Calculated properties

Task: estimate the PBEsol result for CaPtGaAl2 (I4mm).
Answer: bulk modulus 86 GPa

Task: estimate the rVV10 result for Sc2Se2Te (R3m).
Answer: bulk modulus 36 GPa

Task: estimate the MACE-MPA-0 (machine-learned potential) result for InAl4N3As2 (R3m).
Answer: bulk modulus 107 GPa

Q: What does PET-OMat-S (machine-learned potential) give for FeGaPb (F-43m) (remark: not the ground state)?
A: The bulk modulus is 59 GPa.

Q: What does PBEsol give for CoPd5 (Cmmm)?
A: The bulk modulus is 205 GPa.

Task: estimate the PBEsol result for ZnAl5 (P-1).
Answer: bulk modulus 82 GPa

Q: What does PET-MAD-S 1.6 (machine-learned potential) give for ZrTi7C2N2 (Imm2)?
A: The bulk modulus is 188 GPa.

Q: What does PBEsol give for NbNi3 (P63/mmc)?
A: The bulk modulus is 235 GPa.

Task: estimate the HSE06 result for Ti4AlC2S (P-6m2).
Answer: bulk modulus 170 GPa

Task: estimate the rev-vdW-DF2 result for Al2SSe2 (I41md).
Answer: bulk modulus 28 GPa

Task: estimate the GFN1-xTB (tight binding) result for Ru2O3 (Immm).
Answer: bulk modulus 118 GPa

Q: What does PET-OMat-S (machine-learned potential) give for MoAl2Cu (P4/mmm)?
A: The bulk modulus is 139 GPa.

Task: estimate the PBEsol result for InAl2GaAsSb3 (Pm).
Answer: bulk modulus 54 GPa

Task: estimate the MACE-MPA-0 (machine-learned potential) result for SrNiLiGa (R3m).
Answer: bulk modulus 39 GPa

Q: What does HSE06 give for InGaAl3Sb5 (Imm2)?
A: The bulk modulus is 53 GPa.

Task: estimate the PBEsol result for CaLaCu2As2 (P-3m1).
Answer: bulk modulus 81 GPa

Task: estimate the PBEsol result for Ag2ScBSe4 (I-4).
Answer: bulk modulus 68 GPa

Task: estimate the MACE-MPA-0 (machine-learned potential) result for ordered Mg0.2Hg0.8O (I-4) (remark: doubtful: the cell is unstable against strain in DFT).
Answer: bulk modulus 93 GPa

Task: estimate the SevenNet-0 (machine-learned potential) result for SbPO5 (P4/nmm).
Answer: bulk modulus 145 GPa

Task: estimate the MACE-MPA-0 (machine-learned potential) result for LaAg2Zn (R-3m).
Answer: bulk modulus 65 GPa

Q: What does SevenNet-l3i5 (machine-learned potential) give for Ba3SrCa2F6 (C2/m) (remark: doubtful: it relaxed to a cell whose proportions differ from the given one's by over 8%)?
A: The bulk modulus is 38 GPa.

Q: What does PBEsol give for ScPtPdZn (I-4m2)?
A: The bulk modulus is 160 GPa.

Task: estimate the HSE06 result for In3GaAs2Sb2 (C2/m).
Answer: bulk modulus 60 GPa

Task: estimate the PBEsol result for Ge2O3 (P21/c).
Answer: bulk modulus 127 GPa

Task: estimate the SevenNet-l3i5 (machine-learned potential) result for Ba2AgAsO6 (I4/m) (remark: doubtful: it relaxed to a cell whose proportions differ from the given one's by over 8%).
Answer: bulk modulus 115 GPa

Task: estimate the PET-OMAD-S (machine-learned potential) result for cooperite (platinous sulfide).
Answer: bulk modulus 135 GPa

Q: What does PBEsol give for NaGaGeSe4 (I-4)?
A: The bulk modulus is 20 GPa.

Q: What does LDA give for MgZnCuInS4 (I-4)?
A: The bulk modulus is 78 GPa.

Q: What does PBEsol give for Hf3MoZr2C2N4 (Amm2)?
A: The bulk modulus is 271 GPa.

Task: estimate the PET-MAD-S 1.6 (machine-learned potential) result for In6As5Sb (P3m1).
Answer: bulk modulus 54 GPa

Task: estimate the PBEsol result for V3Cu2 (I4/mmm).
Answer: bulk modulus 191 GPa

Q: What does SevenNet-0 (machine-learned potential) give for ScHf3C2S2 (P3m1)?
A: The bulk modulus is 160 GPa.